Computed values

According to hybrid DFT (HSE06), cubic ordered ZnTe0.875S0.125 (F-43m) has an energy of formation of -0.63 eV/atom.

At the DFT (r2SCAN) level, tetragonal Ti3P(120) (P42/n) shows a surface energy of 2.10 J/m2.

At the DFT (r2SCAN) level, SrBiO3 (R3) shows an electron mass in the lightest direction of 3.47 mₑ, an electron mass in the heaviest direction of 3.82 mₑ, an electrons' distance to the next band at their edge of 2.04 eV, an electrons' least distance to the next band, among the states near their edge of 1.70 eV, a distance from the electrons' edge to the other spin's of 0.00 eV and a hole mass in the lightest direction of 11.02 mₑ.

At the hybrid DFT (HSE06) level, TiGe7O16 (Immm) shows a calculated band gap of 3.89 eV.

According to hybrid DFT (HSE06), orthorhombic CuGaSeS (Pmm2) (temperature: 300) has a lattice thermal conductivity in its best direction at 300 K by the Boltzmann equation in HSE06 of 10.21 W/(m K), a mean lattice thermal conductivity with one isotope of each element at 300 K by the Boltzmann equation in HSE06 of 8.92 W/(m K), a share of the heat-carrying phonons' scattering that is by four-phonon collisions at 300 K by the Boltzmann equation in HSE06 of 14.0 %, a free path beyond which half of the heat is carried at 300 K by the Boltzmann equation in HSE06 of 140.8 nm, a lattice thermal conductivity along a at 300 K by the Boltzmann equation in HSE06 of 8.98 W/(m K) and a lattice thermal conductivity along b at 300 K by the Boltzmann equation in HSE06 of 10.21 W/(m K).

According to DFT (r2SCAN), antifluorite dipotassium monoxide (Fm-3m) has an energy of formation of -1.17 eV/atom. In the lab, it shows a formation enthalpy of -361.5 kJ/mol, or -1.2489 eV/atom (constant-enthalpy free-energy fit from 298 K).

At the r2SCAN+rVV10 level, the (100) surface of GdIr2Si2 (P4/nmm) shows a surface energy of 2.11 J/m2.

At the DFT (r2SCAN) level, hexagonal SrZn5 (P6/mmm) shows a net moment of 0.00 μB/atom.

According to r2SCAN+rVV10, body-centered cubic sulfur(VI) fluoride(310) (remark: perhaps lowered by a distortion) has a surface energy of 0.07 J/m2.

At the r2SCAN+rVV10 level, verbeekite (palladium diselenide) shows a width of the hyperbolic range of photon energy of 0.00 eV, a chroma C* of 3, a lightness L* of 79, a redness a* of 0.00, a yellowness b* of -3 and a share of sunlight that a flat surface absorbs of 46 %.

At the time-dependent r2SCAN level, UMg3Ir4 (P4/mmm) shows a main peak of electron energy loss by TDDFT of 24.2 eV.

At the DFT (r2SCAN) level, Sr3Ga3Ge2TaO14 (P321) shows an energy of formation of -2.59 eV/atom.

At the DFT (r2SCAN) level, LiGe3SbTe5 (Cm) shows an energy of formation of -0.21 eV/atom.

According to DFT (r2SCAN), orthorhombic CaCo2Ga3 (Cmcm) has a net moment of 0.00 μB/atom.

At the PBEsol, for the best-conducting or the mean polarisation level, L21 ErAu2In (wavelength: 350, thickness: 10) (remark: above a zero of ε1 at 3.22 eV that is too damped to count) shows an energy of the lowest plasmon for the best-conducting or the mean polarisation of 12.18 eV.

At the r2SCAN+U+rVV10 level, Mg2VWO6 (P1) shows a largest atomic moment of 1.53 μB, a magnetisation of 0.34 T and a lead of parallel spins over the best other order of 4 meV per magnetic atom.